At the HSE06 level, Rb2AsCl3F2 (P-1) shows a calculated lowest direct bandgap of 4.51 eV and a calculated band gap in the presence of spin-orbit coupling of 4.27 eV. According to r2SCAN, PbAlOsO6 (P312) has an average electron effective mass of 0.87 mₑ. At the r²SCAN+rVV10 shifted to the HSE06 gap level, RbInP2S7 (C2) shows an E_onset (direct absorption, α = 1/μm) of 3.34 eV, a calculated blueshift of the absorption onset from the bandgap of 0.16 eV, an E_onset (direct absorption, α = 10/μm) of 3.64 eV, an α at 589 nm (direct transitions only) of 0.00 per μm and an ideal solar cell efficiency for a 0.5 μm thick absorber with direct absorption only of 2.1 %. At the r2SCAN level, Cs2Be3Se4 (Ibam) shows an average volume per atom of 24.8 A^3/atom. At the r²SCAN+rVV10 level, CsKNaBi (P-3m1) shows an energy spacing of the two uppermost valence bands of 0.00 eV. At the r²SCAN+rVV10 level, CaSn2N2 (R-3m) shows an elastic shear modulus of 25.8 GPa, a Young's modulus E of 65.2 GPa, a Poisson's coefficient ν of 0.27, a crystal density of 5.56 g cm⁻³, a bulk modulus under hydrostatic loading of 33.2 GPa and a universal anisotropy factor AU of 7.9. At the r²SCAN+rVV10 level, C2H8N8O6Sr (C2/c) shows an average net Bader charge per Sr atom of 1.71 e, an average net Bader charge per C atom of 1.03 e, an average net Bader charge per O atom of -1.07 e, an average net Bader charge per N atom of -0.29 e and an average net Bader charge per H atom of 0.62 e. At the r²SCAN+rVV10 level, C28H20CoN8O12 (C2) shows a volume magnetization μ0M of 0.050 T. At the r2SCAN level, FeCoGa2 (P4/mmm) shows an average interband ε₂ between 800 and 2500 nm of 23. According to r²SCAN+rVV10, ordered MgTe0.5S0.5 (P3m1) has an in-plane electron effective mass m*ab of 0.30 mₑ and an electron effective mass along c of 0.24 mₑ. At the r2SCAN level, La6PtAu5 (Immm) shows a DOS at the Fermi level of 0.79 per eV per atom. At the r2SCAN level, La2CrGa6 (Fm-3m) shows a per-atom electron population of the occupied Ga(4s) states of 1.1, an occupied Ga 4s band center relative to the Fermi level of -5.96 eV, a per-atom electron population of the occupied Ga(4p) states of 2.0 and an occupied Ga 4p band center relative to the Fermi level of -2.72 eV. According to r2SCAN, Hf2GeAs (P4/mmm) has an average net Bader charge per Hf atom of 1.69 e, an average net Bader charge per Ge atom of -1.67 e and an average net Bader charge per As atom of -1.70 e. According to r2SCAN, Li3LaY2Se6 (C2/m) has an electron effective mass along the b axis of 0.48 mₑ, an electron eff. mass (7° off the (100) normal) of 0.50 mₑ and an electron effective mass at 7° from the c axis of 0.56 mₑ. At the r2SCAN level, Ru2ZrSi (Cmcm) shows a N_4d(EF) of Ru in states/(eV·Ru atom) of 0.73, a N_4d(EF) of Zr in states/(eV·Zr atom) of 0.38 and a N_3p(EF) of Si in states/(eV·Si atom) of 0.16. At the r2SCAN level, MgAg4Ga2 (I4/mmm) shows an absorptive part of the interband relative permittivity at 0.5 eV of 109, an absorptive part of the interband relative permittivity at 0.75 eV of 90, an absorptive part of the interband relative permittivity at 1 eV of 41, an absorptive part of the interband relative permittivity at 1.25 eV of 42, an absorptive part of the interband relative permittivity at 1.5 eV of 37 and an absorptive part of the interband relative permittivity at 2 eV of 17.